First-principles data

crystal, case, method, mean in-plane Young's modulus of the sheet [N/m]
Si, sheet, PBE+D3(BJ), 70.61
platinum selenide (PtSe2), sheet, PET-OMat-S (machine-learned potential), 54.86
ordered In0.5Ga0.5S, sheet, DFT-PBE, 62.41
Bi2SeTe2, sheet, BLYP, 55.09